Calculated properties

| formula | space group | case | theory | azimuthally averaged tensile surface stress [N/m] |
|---|---|---|---|---|
| La3SnO3 | C2/m | (100) surface, ending in O over Sn | DFT-r2SCAN | 0.6 |
| CsF₇Rb₂Si | P4/mbm, no. 127 | (110) facet, top layer a half layer of Cs₂F₂, then Rb | DFT-r2SCAN | 0.2 |
| Be₁₂W | I4/mmm, no. 139 | (110) facet, top layer a half layer of Be, then 2 Be and 2 Be | DFT-r2SCAN | 2.3 |
| PtSrZn | Pnma, no. 62 | (101) facet, top layer Sr, then SrPt | DFT-r2SCAN | 0.8 |
| Cr₅Se₈ | C2/m, no. 12 | (201̄) facet, top layer a half layer of Cr, then 3 Se | DFT-r2SCAN | 0.5 |
| ordered CdSe₀.₅S₀.₅ | P3m1, no. 156 | (112̄0) facet, top layer Cd₂SeS, then Cd₂SeS | r2SCAN+rVV10 | 0.3 |
| Sr3Ir2C | C2/c | (111) surface, ending in Sr over Sr | DFT-r2SCAN | 2.2 |
| BiO₆ScTe | P3̄1c, no. 163 | (0001) facet, top layer a half layer of Bi, then 3 O | DFT-r2SCAN | -0.1 |